clean anatase TiO$_{2}$(101), ligand transfer O* + Hacac → O-H* + acac*, which hands acac to a top Ti atom (originally bonded to 5 O), in-plane supercell area: 1.55 nm2 by r2SCAN+rVV10 → equilibrium length of the newly formed O-Ti bond in the optimized product structure 2.00 Å, equilibrium length of the newly formed H-O bond in the optimized product structure 0.97 Å